Computed values

Formula  Space group  Case  Theory  Result
TiAuIn  F-43m  +3% biaxial strain in the (001) plane  r²SCAN  total energy per atom referenced to zero strain 16.45 meV atom⁻¹; mean in-plane stress σ_∥ (positive = tensile) 4.270 GPa
monoclinic Nb₂Mg₃O₈  C2/m  ε_[001] = -1.5%, uniaxial  r²SCAN  total energy per atom referenced to zero strain 1.259 meV atom⁻¹; uniaxial stress (tension positive) -2.271 GPa
calcite-type magnesium carbonate  -  +1.5% biaxial strain parallel to (0001), zero out-of-plane strain  PET-OMat-S (machine-learned potential)  total energy per atom referenced to zero strain 4.187 meV atom⁻¹; mean in-plane stress σ_∥ (positive = tensile) 4.424 GPa
tetragonal ordered Ga₀.₅Al₀.₅P  P4̄m2  under +2.25% shear between [100] and [001]  GGA-PBEsol  total energy per atom referenced to zero strain 2.011 meV atom⁻¹; tangential stress 1.412 GPa
tetragonal Ga₃B₄P₇  I4̄m2  -1% biaxial strain parallel to (100)  r²SCAN  total energy per atom referenced to zero strain 2.926 meV atom⁻¹; mean in-plane stress σ_∥ (positive = tensile) -3.163 GPa
KTlI2  R3m  +3% uniaxial strain along [11-20]  GGA-PBEsol  total energy per atom referenced to zero strain 1.109 meV atom⁻¹; uniaxial stress (tension positive) 0.280 GPa
trigonal BaZnO₂ (barium zinc oxide)  P3₁21  ε_[11̄00] = -3%, uniaxial  PET-MAD-S 1.6 (machine-learned potential)  total energy per atom referenced to zero strain 3.832 meV atom⁻¹; uniaxial stress (tension positive) -2.543 GPa
MgAlIn2  I-4m2  +3% biaxial strain in the (001) plane  MACE-MPA-0 (machine-learned potential)  total energy per atom referenced to zero strain 5.519 meV atom⁻¹; mean in-plane stress σ_∥ (positive = tensile) 1.251 GPa